DFT results

Crystal, Space group, System, Functional, Remark, Result
amorphous oxide of In and Ga in the atomic ratio 1:1, -, "O atom (bonded to 2 In and 1 Ga; 2.60 Å from the defect) at an O vacancy holding two H (charge 0; as two H on metals; the missing O was bonded to 3 In and 1 Ga; nearest metals In at 1.9 Å, In at 2.1 Å, Ga at 2.4 Å, In at 2.5 Å and In at 3.9 Å)", LAK on r2SCAN geometries, such values missed their lab check; a learned potential made the glass, electric quadrupole coupling constant C_Q of the O-17 nucleus 4.44 MHz
Co(0001) (clean surface), -, "surface Co atom (bonded to H and 9 Co, and to Al of the adsorbate; level with the adsorbate-free surface's top heavy atom) beside the adsorbed product of the step AlHMe2 → AlMe2* + H*, coverage 1.19 × 10¹⁴ cm⁻²", RPBE ΔSCF on r2SCAN+rVV10 geometries, "its lab check passed, but had no case like this; the product may have lower forms; about the mean of a spin-split line", Co 2p3/2 binding energy shift relative to the substrate peak -0.09 eV
zero-bias MIM junction of FE HfO2(111) (Pca2_1) with Ru(0001) on both sides, -, "6 cation planes thick, hcp Ru strained to fit the film, abrupt single-domain model, polarization counted from cubic fluorite, with 1/2 O removed and 1/2 F added for each outermost cation at its top interface, polarized toward the top interface", r2SCAN+rVV10, not checked against measurements, normal component of the electric field within the film (negative if directed against the polarisation) 0.9 MV/cm
amorphous oxide of In and Zn in the atomic ratio 1:1, -, "O atom (bonded to 2 In and 2 Zn at 2.00 to 2.20 Å), quenched sample no. 6, free of defects", r2SCAN with semicore states, such values missed their lab check; a learned potential made the glass, electric quadrupole coupling constant C_Q of the O-17 nucleus 3.41 MHz
amorphous oxide with a metal composition of In:Ga:Zn = 2:1:1, -, "Zn atom (bonded to 4 O at 1.87 to 2.32 Å), quenched sample no. 8, free of defects", r2SCAN with semicore states, "such values missed their lab check; a learned potential made the glass; the sign means little, as η is near 1", zinc-67 quadrupolar coupling C_Q 38.0 MHz
monoclinic ZrO2, -, "Pd-on-Zr substitution, net spin moment: 0 μB for charge -2, 1 μB for charge -3", HSE06, such energies were too low in their lab check, Franck-Condon photoionization energy for electron release from charge -3 2.41 eV
the reaction CH3C(C)CH* → CH3CC* + CH* on Al/Cu-terminated θ-CuAl2(101), -, -, harmonic transition-state theory on optB88-vdW//rev-vdW-DF2, the same calculation in rev-vdW-DF2 missed its lab check on barriers, lg(k_fwd/s⁻¹) at 200 °C -3.6; lg(k_fwd/s⁻¹) at 300 °C -0.7; lg(k_fwd/s⁻¹) at 400 °C 1.3; log10 of the reverse reaction rate per site in s⁻¹ at unit coverages and 300 °C 7.2
4H-SiC, P63mc, "Ga on Si's site next to a vacancy of Si, on the hexagonal site of Si and the hexagonal site of Si, net spin 2 μB at charge -1 and 3 μB at charge -2", r2SCAN, the same atoms are lower as another defect; the spin is unsure; may be a broken-symmetry spin state; the pair isn't bound at some charges; this method missed its lab check, E(−1/−2) - E_VBM 1.36 eV; E_CBM - E(−1/−2) 1.25 eV
C_i defect near the interface of nitrided SiO2 on the (11-20) face of 4H-SiC, -, "2.3 Å into the 4H-SiC from interface 2, bonded to 1 C + 1 N + 1 Si at charge +2, bonded to 4 Si at charge -1", HSE06, one site in one model; the defect moves or rebonds away from this site; its depth differs with its charge; this method missed its lab check, "0/-1 CTL referenced to the 4H-SiC VBM 3.05 eV; EC − E(0/-1) for 4H-SiC 0.08 eV; thermodynamic transition level ε(0/-1) relative to the valence band maximum of amorphous SiO2 5.65 eV; Ec − E(0/-1), amorphous SiO2 1.83 eV"
F-terminated amorphous Al2O3 (7.2 F nm⁻²), -, "C atom (bonded to 3 H and C) of intact adsorbed Pt(MeCp)Me3, coverage 0.90 × 10¹⁴ cm⁻²", PBEsol ΔSCF on r2SCAN+rVV10 geometries, "not checked against measurements; one small patch, and a learned potential made the glass; the surface is metastable, as it has a lower form", core-level C 1s binding-energy shift (relative to C bonded to 3 H and C in gaseous Pt(MeCp)Me3) 0.11 eV
β-Si3N4(0001) with 6.0 NH2 and 6.0 NH per nm², -, "band of the symmetric N-H stretch of weakly hydrogen-bonded NH2 bonded to Hf and Si (one mode per cell) at the reacting site before the step N-H* + N-HfCl3* → (N)2HfCl2* + HCl (earlier: HfCl4 binds at N-H and loses Cl as HCl), 1.5 nm² cell", PBEsol, not checked against measurements, out-of-plane IR intensity per cell 1.1 km/mol
O vacancy with added H near the interface of orthorhombic Hf0.5Zr0.5O2(100) on amorphous SiO2, -, within orthorhombic-phase Hf0.5Zr0.5O2 at a distance of 5.9 Å from interface 1, HSE06, one site in one model; a metastable level; the passivant doesn't stay bonded at the defect; a nearby site is lower; a lower state of another sort isn't counted; its depth differs with its charge; this method missed its lab check, ε(+3/+2) − E_VBM (orthorhombic Hf0.5Zr0.5O2) 3.60 eV
H2O on the Ru(0001) surface at a hexafluoroacetylacetonate precoverage of 1.3 nm⁻², -, "1.59 nm² cell, hfac: hexafluoroacetylacetonate", rev-vdW-DF2, this method missed its lab check on clean surfaces, adsorption energy ΔE_ads (exothermic negative) -1.19 eV
Ga–O bond cleavage in Ga(OH)F(H2O)-OGa(OH)2(H2O) (a cluster model of Ga2O3) by HF together with H3O⁺ in aqueous solution, -, "extra explicit H2O: 3, etchant: 1 mol/L, preassociated, pathway: metal binds incoming ligand first", r2SCAN-D4/SMD//B3LYP-D4, "this method missed its lab check; the change with temperature is unreliable; the metal has fewer neighbors than in many solids, so may react far more easily than its film; the metal may hold too few waters; ωB97M-V's barriers on metals are below measured ones; forms with a further bridge, which can be much lower, were left out", "log₁₀(k_TST/s⁻¹) per bond (80 °C, [preassociated etchant] = 1 M) 8.2"
amorphous InGaZnO4 quenched at 270 K/ps, -, "In atom (bonded to 5 O; 2.40 Å from the defect) at interstitial H (charge -1; as a hydroxyl; nearest metals In at 2.4 Å, In at 2.6 Å, Zn at 2.6 Å, Zn at 2.8 Å and Ga at 2.9 Å)", HSE06 on r2SCAN geometries, "such values missed their lab check, which had only other elements; a learned potential made the glass; it may ionize in a larger cell; metals trap two of the electrons, and in HSE06 such forms are almost never as stable as charge +1; includes a lasting rearrangement of the glass", ¹¹⁵In quadrupole coupling C_Q (eQV_zz/h) -201 MHz
In2O3 in the amorphous state, -, "In atom (bonded to 6 O; 2.40 Å from the defect) at interstitial H (charge +1; as a hydroxyl; nearest metals In at 2.4 Å, In at 2.4 Å, In at 2.5 Å, In at 2.7 Å and In at 3.5 Å)", r2SCAN, "such values missed their lab check, which had only other elements; a learned potential made the glass; the structure isn't a minimum in HSE06", ¹¹⁵In quadrupole coupling C_Q (eQV_zz/h) 232 MHz; asymmetry parameter of the nuclear quadrupole interaction 0.55
Si dangling bond (backed by two Si and one O) with Al in place of the Si near the interface of HfO2/SiO2 on Si(001), -, 0.5 Å into the silicon from its lower (001) interface with SiO2 (interface 4), HISS, one site in one model; a hybrid's energy for a metal is a doubtful reference; not checked against measurements, passivation reaction energy (negative if exothermic) exchanging atoms with fcc Al and Si (Fermi level at mid-gap of Si) -0.76 eV
"hydroxylated α-cristobalite SiO2(101) (single silanols, 4.9 OH/nm²)", -, "band of the bend of OH bonded to Si and Sn (one mode per cell) at the reacting site after the step Sn-O-H* + HfCl4 → Sn-O-HfCl3* + HCl (earlier: SnCl4 binds at O-H and loses Cl as HCl, then H2O replaces the grafted group's Cl with OH, releasing HCl (three times)), A_cell = 1.6 nm²", rev-vdW-DF2, such values missed their lab check in r2SCAN+rVV10; the product may have lower forms, harmonic frequency 1115 1/cm
CH3O adsorbed on the Mo(321) surface with 2.4 preadsorbed Cp ligands per nm², -, lateral cell area: 1.67 nm², optB88-vdW//rev-vdW-DF2, the same calculation in rev-vdW-DF2 missed its lab check on clean surfaces; the layer has a lower arrangement that the search missed, formation energy w.r.t. CH4(g) + H2O(g) + H2(g) -0.58 eV
rutile GeO2, P4_2/mnm, "Tc-on-Ge substitution, charge 0, spin 3/2, about D2h symmetry, nucleus: O with 3 Ge at 1.88 to 1.91 Å, 3.93 Å from the atom with the most spin, mean of 8 alike", DD-PBE0 on HSE06 geometries, -, ¹⁷O isotropic hyperfine coupling constant -0.66 MHz; electron–nuclear dipolar coupling constant T for ¹⁷O (A∥ = A_iso + 2T) -0.26 MHz; ¹⁷O nuclear quadrupole coupling e²Qq/h 7.98 MHz; Voronoi spin population of the atom 0.002 electrons
Ge(110) whose top-layer Ge atoms each carry one F, -, "etch step (*Ge)(*GeF)2GeF + MeOH(g) → (*Ge)(*GeF)2Ge(OCH3) + HF(g) (MeOH replacing F), A = 1.36 nm² per surface cell", r2SCAN+rVV10, this method missed its lab check on barriers, "activation energy Ea, referenced to the adsorbed state 0.61 eV; ETS relative to the separated reactants -0.16 eV; reverse reaction barrier with an intermediate as the initial state 0.37 eV; overall barrier height with desorption, max(Ej − Ei) for state j after state i 0.72 eV"
amorphous Ga2O3, -, "O atom (bonded to 3 Ga; 3.92 Å from the defect) at an O vacancy holding one H (charge +1; as H on metal; the missing O was bonded to 3 Ga; nearest metals Ga at 1.8 Å, Ga at 2.2 Å, Ga at 2.3 Å, Ga at 3.1 Å and Ga at 3.6 Å)", r2SCAN, "not checked against measurements; a learned potential made the glass; without the cell's charged background, about 0.2 eV higher per unit of positive charge; with the core hole its sign may differ", "O 1s BE shift (initial state only) vs. mean O BE of the defect-free film 0.07 eV; O 1s binding energy shift in the initial-state approximation, relative to the same atom without the defect -0.01 eV"
O diffusion along the Σ5 (310)[001] symmetric tilt grain boundary in fcc Au, -, -, r2SCAN, this method missed its lab check, "ΔE_seg (reference: most stable solute site in bulk Au, negative = segregation favored) -0.58 eV"
"InAs (110) surface, otherwise clean", -, "reaction Cl* + H* → HCl(g) (recombinative desorption) at two bonded surface atoms (In-Cl and As-H), lateral cell area of 1.57 nm²", ωB97M-V//r2SCAN+rVV10, r2SCAN+rVV10 missed its lab check on barriers, "activation energy barrier (Ea) 1.52 eV; Eb,rev referenced to the adsorbed products 0.60 eV"